When an isolated Ir adatom on Mo(110) under 3% biaxial tensile strain is calculated with transition-state theory on PBEsol with r2SCAN+rVV10's prefactor (remark: not checked against measurements), the adatom hop rate per path along the easy diffusion direction at 25 °C is 0.065 s⁻¹, the adatom hop rate per path along the easy diffusion direction at 100 °C is 30 s⁻¹, the adatom hop rate per path along the easy diffusion direction at 250 °C is 32000 s⁻¹ and the adatom hop rate per path along the easy diffusion direction at 400 °C is 1.5e+06 s⁻¹. When a single Mo adatom on Ru(1 ML, pseudomorphic)/Rh(111) is calculated with transition-state theory on PBEsol (remark: not checked against measurements; the added element's arrangement is assumed), the adatom hop rate per path along the easy diffusion direction at 25 °C is 8100 s⁻¹, the adatom hop rate per path along the easy diffusion direction at 100 °C is 420000 s⁻¹, the adatom hop rate per path along the easy diffusion direction at 250 °C is 3.7e+07 s⁻¹ and the adatom hop rate per path along the easy diffusion direction at 400 °C is 4.5e+08 s⁻¹.